formula & symmetry & method & volume [Å³/atom] \\
\hline
hexagonal N3Sr3W & P63/m, hexagonal & DFT-PBEsol & 20.2 \\
monoclinic Co2Y4Zn3 & P2/m, monoclinic & DFT-r2SCAN & 20.6 \\